DFT results

1. Ge2 Hf3 in #127, (1 0 0) surface plane, 7.1 Å thick: PBE electronic density of states near the Fermi level (within about 0.2 eV) 1.017 states/eV per atom
2. Ti2 Zr1 in #187: LDA electronic density of states near the Fermi level (within about 0.4 eV) 1.274 states/eV per atom
3. C3 Nb2 Ta1 in #71, (0 1 0) surface plane, 8.9 Å thick: WC (remark: doubtful) electronic density of states near the Fermi level (within about 0.2 eV) 0.305 states/eV per atom
4. Al4 As1 In2 P5 in #156: GFN1-xTB (tight binding) cell volume per atom 23.0 Å^3/atom